At the r2SCAN ΔSCF on r2SCAN+rVV10 geometries level, an O atom (bonded to C; accepting an H bond from O) of intact adsorbed CO2 on a-InGaZnO4 (6.9 OH/nm²) (0.86 nm⁻² coverage) (remark: not checked against measurements; one small patch, and a learned potential made the glass; the surface is metastable, as it has a lower form; at best metastable, as a reacted form is lower; a bond of the surface opens) shows an O 1s BE shift (reference: O attached to C in CO2 vapor) of -5.29 eV, a ΔBE_initial(O 1s) vs. O bonded to C in CO2(g) of -3.06 eV and a screening contribution to the O 1s binding energy shift with respect to O bound to C in gaseous CO2 of -2.23 eV.